DFT results

1. Si0.5Ge0.5(100)-(2×1), with one F on each dimer atom, etch step (*Ge)(*Si)GeF2 + F2(g) → (*Si)GeF3 + *GeF (F2 breaking the Ge-Ge back bond; once the site has reacted with 1 F2), at the Ge that starts bonded to F at 1.72, F at 1.78, Si at 2.40 and Ge at 2.43 Å, whose 2.43 Å bond breaks, 1.22 nm² cell: r2SCAN+rVV10 (remark: its k-points omit Γ, so the gap may be too wide; one random arrangement of the alloy) highest occupied level of the slab relative to the vacuum level before reaction -7.05 eV, slab conduction band minimum (CBM) including surface states, relative to vacuum, before reaction -5.56 eV, vacuum-referenced energy of the slab's highest occupied state after reaction and desorption of any volatile product -7.27 eV, vacuum-aligned lowest unoccupied level of the product slab, free of gaseous products -5.62 eV
2. hydroxylated α-cristobalite SiO2(101) (4.9 OH/nm², single silanols), etch step (*NH)Si(CH3)3 + H2O(g) → *NH2 + Si(CH3)3(OH)(g) (H2O breaking the last Si-N back bond), 1.63 nm² cell: r2SCAN+rVV10 vacuum-referenced energy of the slab's highest occupied state after reaction and desorption of any volatile product -6.55 eV, vacuum-aligned lowest unoccupied level of the product slab, free of gaseous products -1.22 eV, shift in the out-of-plane dipole per cell relative to the pre-step surface (positive toward vacuum, after reaction and loss of any volatile product) 0.22 e Å
3. Ge(100)-(2×1), with one H on each dimer atom, etch step (*Ge)2(*GeH)GeCl + HCl(g) → (*Ge)(*GeH)GeCl2 + *GeH (HCl breaking the Ge-Ge back bond), 1.28 nm² cell: r2SCAN+rVV10 (remark: its k-points omit Γ, so the gap may be too wide) highest occupied level of the slab relative to the vacuum level before reaction -5.22 eV, slab conduction band minimum (CBM) including surface states, relative to vacuum, before reaction -3.83 eV
4. Si(110), with one H on each top Si atom, etch step (*Si)(*SiH)2Si• + CF3I(g) → (*Si)(*SiH)2SiI + CF3(g) (the dangling bond taking I from CF3I), 1.25 nm² cell: r2SCAN+rVV10 (remark: its k-points omit Γ, so the gap may be too wide) highest occupied level of the slab relative to the vacuum level before reaction -5.07 eV, slab conduction band minimum (CBM) including surface states, relative to vacuum, before reaction -3.87 eV, vacuum-referenced energy of the slab's highest occupied state after reaction and desorption of any volatile product -5.46 eV, vacuum-aligned lowest unoccupied level of the product slab, free of gaseous products -3.39 eV